Calculated properties

Crystal & Space group & System & Method & Remark & Result \\
\hline
TiPdZn2 & F-43m, #216 & neutral Ti vacancy, vs. pure elements, 32 atoms/cell & HSE06 hybrid DFT & doubtful: it includes the strain energy of another functional's geometry & energy of formation 0.77 eV \\
Pb4Sn2Se5Te & P3m1 & In substituting for Pb (site 1 of 4), 1 in 12 & DFT (PBEsol) & doubtful & net μ_spin per cell 0.301 μ_B; maximum local spin moment 0.057 μ_B \\